Computed values

TiN [Fm-3m], gold on the nitrogen site, element-rich limits at μi = μi(pure element) or where a vacancy formation energy reaches zero, other compounds neglected by r2SCAN (remark: not checked against measurements) → heat of solution of bulk gold at the Ti-rich limit 5.44 eV, heat of solution of bulk gold at the N-rich limit 7.65 eV
extra gallium atom in phosphosilicate glass with a 1:8 P-to-Si ratio, charge state 0, averaged over the lowest-energy site in each cell by r2SCAN (remark: not checked against measurements; the glass is a bond-switching model) → solution energy with bulk gallium as the reference state 2.18 eV, E_sol (ref. free Ga atom) -0.66 eV
interstitial Mo in amorphous GeSe2, charge state 0, averaged over the lowest-energy site in each cell by HSE06 on r²SCAN geometries (remark: not checked against measurements; a learned potential made the glass; the guest binds to a flaw of the glass in some cells; the glass settled further in some cells) → E_sol (ref. free Mo atom) -5.31 eV
densified amorphous SiO2, one NH3 molecule, at one cell's lowest site, centred 1.84 Å from the nearest atom of the undisturbed glass, closest contact H to O 1.84 Å by r²SCAN on r²SCAN+rVV10 geometries (remark: not checked against measurements; the glass is a bond-switching model) → binding energy of the dissolved species in the host (free gas as zero, negative if bound) -0.36 eV
RuAl [Pm-3m], Ni on Al's site, rich limits set by the pure elements or spontaneous vacancies, ignoring other compounds by r2SCAN (remark: not checked against measurements) → heat of solution of bulk nickel at the Ru-rich limit 0.53 eV, heat of solution of bulk nickel at the Al-rich limit 1.95 eV
Al3Sc [Pm-3m], germanium on the scandium site by RPBE on r²SCAN geometries (remark: not checked against measurements) → E_sol(Ge), μ_Ge = E_bulk(Ge), μ_Sc = E_bulk(Sc) 2.96 eV
carbon-doped oxide (SiCOH) with one CH3 per Si (amorphous Si22C22O33H66 model), one CH4 molecule, lowest-energy solute site in one amorphous cell, centred 2.81 Å from the nearest atom of the solute-free host, minimum solute–host separation r(H–H) = 2.43 Å by r²SCAN on r²SCAN+rVV10 geometries (remark: not checked against measurements; the glass is a bond-switching model) → binding energy of the dissolved species in the host (free gas as zero, negative if bound) -0.08 eV
interstitial Ge in amorphous TaN, relaxation started from the biggest holes in the network, averaged over sites by r2SCAN (remark: not checked against measurements; a learned potential made the glass; the glass settled further at some sites) → solution energy with bulk germanium as the reference state 1.39 eV
interstitial Rh in amorphous TaC, relaxation started from the biggest holes in the network, averaged over sites by PBEsol on r²SCAN geometries (remark: not checked against measurements; a learned potential made the glass; the glass settled further at some sites) → solution energy with bulk rhodium as the reference state -1.34 eV
WSi2 [I4/mmm], interstitial B, most stable site, B next to 4 Si and 4 W, B taken from B2H6 with release of H2 by r2SCAN (remark: not checked against measurements) → dissolution energy neglecting zero-point vibrations 2.88 eV, ZPE-corrected solution energy 2.56 eV
one excess Al atom in amorphous carbon hydrogenated to 36 at.% H, charge state 0, averaged over the lowest-energy site in each cell by DD-PBE0 on r²SCAN geometries (remark: not checked against measurements; the glass is a bond-switching model; the glass settled further in some cells; an electronic state is unsure) → E_sol (ref. free Al atom) -1.87 eV
interstitial Zn in OSG (SiCOH) (a quarter of bridging linkages CH2), charge state 0, averaged over the lowest-energy site in each cell by HSE06 on r²SCAN geometries (remark: not checked against measurements; the glass is a bond-switching model) → E_sol (ref. free Zn atom) 0.16 eV
Ti2N [P4_2/mnm], germanium on the nitrogen site by RPBE on r²SCAN geometries (remark: not checked against measurements) → Ge impurity formation energy, referenced to bulk Ge and N2 5.29 eV
IrAl [Pm-3m], sulfur trapped by the iridium vacancy, 8 Al and 1 Ir around the S atom, energy to form the vacancy counted, S2 gas as the S source, removed Ir placed in a pure Ir reservoir by PBEsol on rescaled r²SCAN geometries (remark: not checked against measurements; the real crystal is probably full of vacancies, unlike this ideal one) → dissolution energy neglecting zero-point vibrations 2.44 eV, impurity solution energy after r2SCAN zero-point correction 2.46 eV
one extra Cd atom in 7% F fluorosilicate glass (SiOF), q = +1, EF = Eg/2 above the VBM, average of the lowest-energy sites of all cells by r2SCAN (remark: not checked against measurements; the glass is a bond-switching model) → solution energy with bulk cadmium as the reference state 1.68 eV, E_sol (ref. free Cd atom) 0.61 eV
Ir [Fm-3m], cobalt on a lattice site by PBEsol on r²SCAN geometries (remark: not checked against measurements) → impurity formation energy of Co with μ_Co = E_bulk(Co) 0.00 eV
NbN [P-6m2], interstitial ruthenium atom by r2SCAN (remark: not checked against measurements) → impurity formation energy of Ru with μ_Ru = E_bulk(Ru) 10.47 eV
Cu [Fm-3m], one oxygen atom captured by a single vacancy, O coordination: 4 Cu, incl. E_f(vacancy), O source: O2 gas by RPBE on rescaled r²SCAN geometries (remark: not checked against measurements) → dissolution energy neglecting zero-point vibrations 0.62 eV, impurity solution energy after r2SCAN zero-point correction 0.63 eV
WC [P-6m2], oxygen trapped by the carbon vacancy, 6 W and 8 C around the O atom, energy to form the vacancy counted, O2 gas as the O source, removed C placed in a pure C reservoir by PBEsol on rescaled r²SCAN geometries (remark: not checked against measurements) → dissolution energy neglecting zero-point vibrations -1.92 eV, impurity solution energy after r2SCAN zero-point correction -1.89 eV
porous organosilicate glass (SiCOH) with a CH3:Si ratio of 2:3 (Si27C18O45H54 model), one H2O molecule, most favorable site in one cell, center to nearest glass atom 2.34 Å before insertion, shortest contact after insertion 1.99 Å for H–O by PBE0-D3(BJ) on r²SCAN+rVV10 geometries (remark: not checked against measurements; the glass is a bond-switching model) → binding energy of the dissolved species in the host (free gas as zero, negative if bound) -0.46 eV
NiSi [Pnma], interstitial S, most stable site, S takes a site of Ni and pushes that atom out, S next to 2 Ni and 4 Si, host Ni displaced off the lattice sites, S taken from H2S with release of H2 by RPBE on rescaled r²SCAN geometries (remark: not checked against measurements) → dissolution energy neglecting zero-point vibrations 3.68 eV, impurity solution energy after r2SCAN zero-point correction 3.60 eV
interstitial molybdenum impurity in amorphous hydrogenated silicon-rich nitride (SiN:H, 13% H), q = +4, EF = Eg/2 above the VBM, average of the lowest-energy sites of all cells by DD-PBE0 on r²SCAN geometries (remark: not checked against measurements; the glass is a bond-switching model; charge or spin leaves the guest in some cells) → E_sol (ref. free Mo atom) 2.87 eV
interstitial metal atom, Cu, in organosilicate low-k dielectric (SiCOH) with [CH3]/[Si] = 2/3, q = -1, EF = Eg/2 above the VBM, average of the lowest-energy sites of all cells by PBEsol on r²SCAN geometries (remark: not checked against measurements; the glass is a bond-switching model) → solution energy with bulk copper as the reference state 4.09 eV, E_sol (ref. free Cu atom) 0.01 eV
an extra Al atom in organosilicate glass (SiCOH) with CH2 as a quarter of its bridges, charge +3, Fermi level at mid-gap, mean over cells' lowest sites by HSE06 on r²SCAN geometries (remark: not checked against measurements; the glass is a bond-switching model) → E_sol (ref. free Al atom) 2.09 eV
Ti [P6_3/mmc], one carbon atom captured by a single vacancy, 6 Ti in the C coordination shell, counting the energy to form the vacancy, C chemical potential set by diamond by r²SCAN+rVV10 on rescaled r²SCAN geometries (remark: not checked against measurements; a site further from the vacancy may bind it more) → dissolution energy neglecting zero-point vibrations 0.51 eV
interstitial Ru in amorphous MgSiO3, q = +2, EF = Eg/2 above the VBM, average of the lowest-energy sites of all cells by r²SCAN+rVV10 on r²SCAN geometries (remark: not checked against measurements; a learned potential made the glass; the glass settled further in some cells) → solution energy with bulk ruthenium as the reference state 4.03 eV, E_sol (ref. free Ru atom) -2.64 eV
TiSi2 [Fddd], helium trapped by the silicon vacancy, He with 1 Ti in its coordination shell, energy to create the vacancy included, uptake from He gas, Si removed to a pure Si reservoir by r2SCAN (remark: not checked against measurements) → dissolution energy neglecting zero-point vibrations 3.75 eV, ZPE-corrected solution energy 3.84 eV
AuAl2 [Fm-3m], chlorine trapped by the gold vacancy, Cl uptake from HCl with H2 evolution, at a site bordered by 8 Al, counting the cost of creating the vacancy by moving one Au to its elemental phase by PBEsol on rescaled r²SCAN geometries (remark: not checked against measurements; it has a very soft mode at the vacancy, so its vibrations are rough) → impurity solution energy after r2SCAN zero-point correction 3.40 eV
extra zinc atom in phosphosilicate glass with a 1:8 P-to-Si ratio, charge state 0, averaged over the lowest-energy site in each cell by PBEsol on r²SCAN geometries (remark: not checked against measurements; the glass is a bond-switching model) → solution energy with bulk zinc as the reference state 1.23 eV, E_sol (ref. free Zn atom) -0.35 eV
an extra In atom in amorphous Si2N2O, charge +3, Fermi level at mid-gap, mean over cells' lowest sites by r2SCAN (remark: not checked against measurements; a learned potential made the glass; the guest binds to a flaw of the glass in some cells) → solution energy with bulk indium as the reference state 5.44 eV, E_sol (ref. free In atom) 3.04 eV
W [Im-3m], lithium on a lattice site by r2SCAN (remark: not checked against measurements) → impurity formation energy of Li with μ_Li = E_bulk(Li) 1.57 eV
TaC [Fm-3m], Zn on Ta's site, rich limits set by the pure elements or spontaneous vacancies, ignoring other compounds by r2SCAN (remark: not checked against measurements) → heat of solution of bulk zinc at the Ta-rich limit 2.58 eV, heat of solution of bulk zinc at the C-rich limit 1.95 eV